Simulation summary

r²SCAN gives ordered Ba₀.₅Sr₀.₅NpO₃ in Cmmm a net magnetic moment μ of 0.00 Bohr magnetons per atom. r²SCAN gives ScNiB3 in Cmcm a principal EFG component V_zz at the Sc site of -1.18 ×10²¹ V/m², an EFG asymmetry (Sc) of 0.16, a magnitude of e²qQ/h at the Sc site of 6.28 MHz, a maximum scandium nuclear quadrupole resonance (NQR) frequency of 1.34 MHz, a principal EFG component V_zz at the Ni site of 2.80 ×10²¹ V/m² and an EFG asymmetry (Ni) of 0.53. r²SCAN gives Ni₈As₂P in C2/m a partial DOS of Ni 3d states at E_F per eV and Ni atom of 0.42, a partial DOS of As 4s states at E_F per eV and As atom of 0.030, a partial DOS of As 4p states at E_F per eV and As atom of 0.27 and a partial DOS of P 3p states at E_F per eV and P atom of 0.19. r²SCAN predicts that Sn₂NiCoLa₆ in I4/mmm has a formation energy per atom of -0.48 eV/atom. r²SCAN predicts that Al₃Pt₂Hf in Pmc2₁ has a density of states at the Fermi energy including spin-orbit interaction of 0.41 per eV per atom and an E_coh (SOC) of 5.47 eV/atom. r²SCAN gives Ga₅RhU in P4/mmm a U-site μ_spin magnitude (incl. SOC) of 2.07 μ_B. r2SCAN+U shifted to the HSE06 gap predicts that HfMnF₆ in R3̄ has an E_onset (direct absorption, α = 1/μm) of 6.62 eV, a calculated offset of the absorption onset above the band gap of 0.39 eV, an E_onset (direct absorption, α = 10/μm) of 6.81 eV, a direct optical absorption coefficient α at λ = 589 nm of 0.00 per μm and a theoretical maximum power conversion efficiency of a 0.5 μm thick solar cell from direct absorption of 0.0 %. r²SCAN predicts that PdBi₂CaO₆ in R3 has an electron effective mass of 1.20 m0. r²SCAN gives ZnPd₆Cr in P4/mmm a formation energy per atom of -0.25 eV/atom. r²SCAN predicts that Ir₁₂CaB₆ in R3̄m has a density of states at the Fermi energy including spin-orbit interaction of 0.65 per eV per atom and an E_coh (SOC) of 6.34 eV/atom. r²SCAN gives NiV₆Ge in Pm3̄ a G of 97.5 GPa, a modulus of elasticity of 251 GPa, a Poisson's ratio (μ) of 0.29, a ρ_calc of 7.03 g/cc, a B of 200 GPa and an elastic anisotropy (universal index) of 0.13. r²SCAN gives SnAlRu₂ in P4/mmm a partial DOS of Ru 4d states at E_F per eV and Ru atom of 0.53, a partial DOS of Al 3p states at E_F per eV and Al atom of 0.11, a partial DOS of Sn 5s states at E_F per eV and Sn atom of 0.016 and a partial DOS of Sn 5p states at E_F per eV and Sn atom of 0.094.